Simulation summary

Zr₄N, film with its surfaces parallel to the (110) planes, ~11 Å thick, outermost Zr replaced by Hf / HSE06 / theoretical band gap Eg: 0.00 eV